Simulation summary

formula	space group	case	method	remark	N 1s XPS chemical shift relative to the defect-free host [eV]	N 1s BE shift due to initial-state effects, relative to the perfect lattice [eV]	final-state term of the N 1s CLS (referenced to the defect-free bulk) [eV]
wurtzite AlN	P63mc	Pd on Al's site, charge -3, atom: N with 3 Al at 1.79 to 1.80 Å and 1 Pd at 2.19 Å, 2.2 Å from the defect	r²SCAN ΔSCF	such values missed their lab check	-2.63	-2.38	-0.25